Simulation summary

Within r²SCAN+rVV10, the HgCN₂ (001) surface (#14) (top layer N, then N and C) is found to have a vertical relaxation of surface nitrogen (negative towards the centre of the slab) of -0.81 Å. Within DFT-r2SCAN, the Nb₂Sr₃O₈ (0001) surface (#166) (top layer Sr, then 3 O) is found to have a surface energy per unit area of 1.01 J m⁻². C incorporated on the O sublattice next to Ca incorporated on the Zr sublattice in monoclinic ZrO₂ was studied in DFT-HSE06, where its metastable trap level Et − Ev (4+/3+) equals 3.36 eV, its metastable trap depth Ec − Et (4+/3+) equals 1.84 eV, its metastable trap level Et − Ev (0/-) equals 3.43 eV, its metastable trap depth Ec − Et (0/-) equals 1.78 eV, its metastable trap level Et − Ev (2-/3-) equals 3.78 eV and its metastable trap depth Ec − Et (2-/3-) equals 1.43 eV. Within r²SCAN+rVV10 with HSE06 band edges, Br on Se's site in Cd3BeSe4 (P-43m) (in the growth that favours it most) is found to have a formation energy ΔEf with the Fermi level at the center of the bandgap of 0.05 eV. Within DFT-r2SCAN, the (001) surface of Pd2P2O7 (C2/c) (ending in half a plane of Pd over 2 O) is found to have a surface energy per unit area of 0.70 J m⁻². Interstitial Li in ferroelectric LiNbO3 (R3c) (in the growth that favours it most) was studied in r²SCAN with HSE06 band edges (remark: further charges may be stable), where its formation energy in the +1 charge state with the Fermi level at the valence band maximum equals -3.17 eV. Within DD-RSH-CAM, Li on Sr's site in Sr4Ta2O9 (P63/m) (site 4f at 1/3 2/3 0.14) is found to have a trap level Et − Ev (+/-) of 2.41 eV and a trap depth Ec − Et (+/-) of 5.21 eV. Within r²SCAN with HSE06 band edges, N on Se's site in CdZn7Se8 (F-43m) (site 16e at 0.87 0.87 0.87, in the growth that favours it most) is found to have a formation energy ΔEf with the Fermi level at the center of the bandgap of 1.96 eV. Within DFT-HSE06, a vacant Te site in SnPtTe (#29) is found to have a trap level Et − Ev (2+/+) of 0.14 eV, a trap depth Ec − Et (2+/+) of 0.03 eV, a trap level Et − Ev (+/0) of 0.17 eV and a trap depth Ec − Et (+/0) of 0.00 eV. Within DFT-r2SCAN, the TiP-type HfP (10-10) surface (top layer P (out of Hf₂P), then 2 Hf (out of Hf₂P) and 2 P) is found to have a work function φ of 4.06 eV. Within DFT-r2SCAN, the (001) surface of HfRh4Zn2Ga (P4/mmm) (ending in half a plane of ZnGa over 2 Rh) is found to have a work function φ of 4.42 eV. Within r²SCAN+rVV10 with HSE06 band edges, Re on In's site in zinc-blende InAs (F-43m) is found to have a trap level Et − Ev (2+/+) of 0.12 eV, a trap depth Ec − Et (2+/+) of 0.30 eV, a trap level Et − Ev (+/0) of 0.38 eV and a trap depth Ec − Et (+/0) of 0.04 eV. Within r²SCAN+rVV10, a neutral Te vacancy in wurtzite MgTe (P63mc) (Te-rich) is found to have a defect formation energy without geometry optimisation of 4.51 eV and a ΔM_tot of 0.0 μ_B. The (0001) surface of Y6MoO12 (R-3) (ending in 3 O over 3 O and 3 Y) was studied in DFT-r2SCAN, where its surface energy per unit area equals 0.86 J m⁻². The interchange of one Al atom and one Nb atom in D022 Al₃Nb (charge: 0) was studied in DFT-r2SCAN, where its defect formation energy E_form of a closely spaced antisite pair equals 4.22 eV. Si incorporated on the In sublattice next to Si incorporated on the In sublattice in zinc-blende InP (#216) was studied in DFT-r2SCAN, where its pair binding energy (positive = bound) for Si(In)⁺ + Si(In)⁺ -> (Si(In)-Si(In))²⁺ equals -0.40 eV.